Computed values

## Si(100)-(2×1):H with one H bonded to each Si of every dimer, band of the bend of CH bonded to two C and Ru (mixed with the C-C stretch of CH bonded to two C and Ru; the 2nd highest in wavenumber of 5 such; 2 modes per cell) at the reacting site after the step Si-H* + Ru(EtCp)(dmpd) → Si-Ru(EtCp)* + Hdmpd (dmpd = 2,4-dimethylpentadienyl), cell covering 1.2 square nanometres
r2SCAN+rVV10 results
remark: the product may have lower forms
harmonic vibrational frequency (intensity-weighted average): 1219 cm⁻¹

## a-InGaO (In:Ga = 1:5), 108 O atoms, non-defective cell, melt-quench realization 8
r2SCAN meta-GGA results
remark: such values missed their lab check; a learned potential made the glass
average magnitude of the ¹⁷O quadrupole coupling constant C_Q over all O atoms: 4.91 MHz
average absolute ¹⁷O NQCC (C_Q) across the 94 sites bonded to 3 metal cations: 5.20 MHz
average absolute ¹⁷O NQCC (C_Q) across the 12 sites bonded to 4 metal cations: 2.48 MHz

## monoclinic (P21/c) HfO2 with Ca on 6.25% of the cation sites and W on 6.25% of the cation sites, stress-free, one quasi-random Hf28Ca2W2O64 cell
DFT-LDA results
remark: not checked against measurements
average high-frequency dielectric constant ε∞: 5.13

## 2D Al₂Se₃ monolayer of the α-In₂Se₃ structure type, sixfold-coordinated metals with the central anion layer centred (AbCaB stacking), FE lattice constants
r2SCAN+rVV10 results
remark: not checked against measurements
relative energy with respect to the polar structure: 288.39 meV per 5-atom cell

## C on Si's site near the interface of nitrided SiO2 on the polar faces of 4H-SiC, 3.9 Å into the 4H-SiC from interface 2, the C face, (000-1), of 4H-SiC against nitrided SiO2, at a site bonded to 4 C
HSE06 hybrid DFT results
remark: one site in one model; one charge is only metastable; this method missed its lab check; includes rebonding
1D configuration coordinate offset ΔQ, charge states 0/-2: 3.8 amu^½ Å

## bare cubic TaN(100), recoil ejection of Ta from the surface, T = 0 K, cell area A = 0.77 nm², outward recoil ⊥ surface, Ta bound to 5 substrate N atoms, height −0.35 Å relative to the topmost atom
r2SCAN molecular dynamics results
remark: not checked against measurements; r2SCAN probably overstates the slab's magnetism
recoil ejection threshold: 9.23 eV
ratio of threshold recoil energy to frozen-atom removal energy: 1.00

## non-defective Hf-O bond near the HfO₂-on-Ge(001) interface, 1.8 Å into the amorphous HfO2 from interface 1, the upper (001) face of Ge against HfO2, total charge 0, reaction: Hf-O + H2 → Hf-H + H-O
RPBE results
remark: one path at one site in one model; an end point may not be fully relaxed; not checked against measurements
ΔE_rxn: 0.93 eV

## hydroxylated (0001) surface of wurtzite ZnO with 5.6 bridging OH groups per nm², Sn atom (in Br3Sn; bonded to 3 Br, and to 2 O of the surface) of the adsorbed product of the step O-H* + SnBr4 → O-SnBr3* + HBr, coverage 0.92 × 10¹⁴ cm⁻²
r2SCAN on r2SCAN+rVV10 geometries results
remark: the slab has an unscreened polarization field; the product may have lower forms
Bader effective charge of tin in the ground state: 2.05 e

## hydroxylated hexagonal-phase La₂O₃ (0001) (OH coverage = 10.0 nm⁻²), reaction O-H* + O-ZrCl3* → (O)2ZrCl2* + HCl (later ligand exchange; following O-H* + ZrCl4 → O-ZrCl3* + HCl; the grafted Zr is bonded to one O and two OH of the surface), cell cross-section 1.20 nm² parallel to the surface
RPBE//r2SCAN+rVV10 results
remark: not checked against measurements; may be largely strain; other bonds change too
energy change of reaction, final state = separated products: 1.61 eV
reaction energy with products still adsorbed: 1.25 eV
desorption energy of the volatile product: 0.36 eV

## beta-Si₃N₄ (P6₃/m), Si_N–Ti_Si pair, charge 0, spin 1/2, on the N site with 3 Si at a mean 1.73 Å, about Cs symmetry, nucleus: Si with 3 N at 1.78 to 1.79 Å, 2.5 Å from the atom with the most spin
HSE06 hybrid DFT results
spin density integrated over the atom's Voronoi cell: -0.020 electrons
local s-channel spin population (PAW-sphere projection): -0.008 electrons
l = 1 component of the spin population in the atom's PAW sphere: -0.008 electrons

## amorphous Al2O3 on amorphous InGaZnO4, In atom (bonded to 4 O at 2.11 to 2.21 Å; 2.6 Å from the defect's centre; 0.4 Å into the amorphous Al2O3 from the interface) at an O vacancy with added 2 F (charge 0; 2.3 Å into the amorphous Al2O3 from the interface) in a stack
HSE06 ΔSCF results
remark: atoms' shifts narrowly missed their lab check; one small model of the interface
change in the same atom's In 3d binding energy on introducing the defect: 0.55 eV

## freestanding HfO₂ membrane with (011) faces and 8 cation layers, derived from the polar oIII polymorph (Pca2_1), polar c axis, 3 O adsorbed as peroxide per 37 Å² cell on each surface
one-shot HSE06 on r2SCAN+rVV10 orbitals and geometries results
remark: not checked against measurements; the bare film is only metastable
ionisation potential shift relative to the clean slab (measured from the bulk valence band maximum, averaged over the two faces): 2.11 eV